Computed values

rhombohedral ordered GdGa0.5Al0.5O3 (No. 146)
functional: MACE-MPA-0 (machine-learned potential)
c44: 60.55 GPa
ν_VRH: 0.337
polycrystalline longitudinal elastic wave velocity vl: 5.830 km s⁻¹
shear sound speed (polycrystalline): 2.892 km s⁻¹
Debye temperature ΘD from the average sound velocity: 420.3 K

hexagonal ZnC6 (No. 191)
functional: r2SCAN+rVV10
heat of formation: 0.17 eV/atom

Al3Nb3N8 (Pm)
functional: DFT-PBEsol
harmonic average of the effective mass of holes over crystal directions: 1.594 m0

Pd5NiGe3 (Amm2)
functional: DFT-r2SCAN
longest Ni–neighbour distance in the first coordination sphere: 2.387 angstrom

Ta2NbWO8 (C2/m), +2.4% biaxial strain in the (001) plane
functional: PET-OMat-S (machine-learned potential)
remark: doubtful: it relaxed to a cell whose proportions differ from the given one's by over 8%
E_strained − E_unstrained: 6.786 meV per atom
⟨σ∥⟩ (tension positive): 3.596 GPa

L10 FePd
functional: CHGNet 0.3.0 (machine-learned potential)
remark: doubtful: it relaxed to a cell whose proportions differ from the given one's by over 8%
cell volume per atom: 13.9 Å³ per atom

hexagonal Zr12MnCoTe4 (No. 189), (0001) biaxial strain, ε∥ = +3%, ε⊥ = 0
functional: DFT-PBE
mean density of states in a window of roughly ±0.4 eV centred on EF: 0.804 states/eV per atom

cubic ordered Si0.625Ge0.375 (No. 215), at a pressure of 1.5 GPa
functional: GFN1-xTB (tight binding)
remark: without LO-TO splitting
highest phonon wavenumber at q = 0 (without LO–TO splitting): 427 cm-1